Simulation summary

compound & case & theory & remark & result \\
\hline
Re-doped 2H-WSe$_{2}$ (P63/mmc, 12.5% of W sites substituted, 2.0×10²¹ cm⁻³) & bulk van der Waals crystal, ordered neutral dopants, lattice fixed at undoped-host r2SCAN+rVV10 values, mm2 (C2v) site, without spin-orbit coupling & TASK on r²SCAN+rVV10 geometries & not checked against measurements; another form is close in energy, and other methods may prefer it; its carriers are neither clearly free nor bound & energy of the conduction-band valley on the K→H line at 0.25 of its length relative to the CB minimum, undoped host 0.096 eV; energy separation of the K valence valley below the VBM in the pristine host 0.222 eV; variation with doping of the valence-band valley depth at K below the VB maximum -0.114 eV \\
N-doped 2H-WSe$_{2}$ (P63/mmc) with 1% of Se sites substituted (3.2×10²⁰ cm⁻³) & layered bulk crystal, periodic neutral dopants, pristine r2SCAN+rVV10 cell, no SOC & LAK on r²SCAN+rVV10 geometries & not checked against measurements; its carriers are neither clearly free nor bound & energy of the conduction-band valley on the K→H line at 0.25 of its length relative to the CB minimum, undoped host 0.261 eV; change upon doping in the energy offset from the CBM of the conduction valley at fractional position 0.25 on the path from K to H -0.027 eV; energy separation of the K valence valley below the VBM in the pristine host 0.222 eV \\
Hf-doped 2H-WS$_{2}$ (P63/mmc) with 4.17% of W sites substituted (7.7×10²⁰ cm⁻³) & layered bulk crystal, periodic neutral dopants, pristine r2SCAN+rVV10 cell, no SOC & TASK on r²SCAN+rVV10 geometries & not checked against measurements; its carriers just fill a band of the ordered array, and might be free in a random alloy & energy of the conduction-band valley on the K→H line at 0.25 of its length relative to the CB minimum, undoped host 0.022 eV; change upon doping in the energy offset from the CBM of the conduction valley at fractional position 0.25 on the path from K to H 0.032 eV \\
2H-WSe2 (P63/mmc) with Ru on 4.17% of the W sites (6.7×10²⁰ cm⁻³) & bulk layered crystal, periodic array of neutral dopants, at the undoped r2SCAN+rVV10 lattice, site symmetry mm2, no spin-orbit coupling & HSE06 on r²SCAN+rVV10 geometries & not checked against measurements; another form is close in energy, and other methods may prefer it & energy of the conduction-band valley on the K→H line at 0.25 of its length relative to the CB minimum, undoped host 0.257 eV; change upon doping in the energy offset from the CBM of the conduction valley at fractional position 0.25 on the path from K to H 0.076 eV; energy separation of the K valence valley below the VBM in the pristine host 0.190 eV; variation with doping of the valence-band valley depth at K below the VB maximum -0.025 eV \\
Se-doped 2H-WS$_{2}$ (P63/mmc) with 2.08% of S sites substituted (7.7×10²⁰ cm⁻³) & layered bulk crystal, periodic neutral dopants, pristine r2SCAN+rVV10 cell, no SOC & TASK on r²SCAN+rVV10 geometries & not checked against measurements & energy of the conduction-band valley on the K→H line at 0.25 of its length relative to the CB minimum, undoped host 0.022 eV; change upon doping in the energy offset from the CBM of the conduction valley at fractional position 0.25 on the path from K to H 0.025 eV \\
S-doped 2H-WSe$_{2}$ (P63/mmc) with 1% of Se sites substituted (3.2×10²⁰ cm⁻³) & layered bulk crystal, periodic neutral dopants, pristine r2SCAN+rVV10 cell, no SOC & LAK on r²SCAN+rVV10 geometries & not checked against measurements & energy of the conduction-band valley on the K→H line at 0.25 of its length relative to the CB minimum, undoped host 0.260 eV; change upon doping in the energy offset from the CBM of the conduction valley at fractional position 0.25 on the path from K to H -0.006 eV; energy separation of the K valence valley below the VBM in the pristine host 0.223 eV; variation with doping of the valence-band valley depth at K below the VB maximum 0.007 eV \\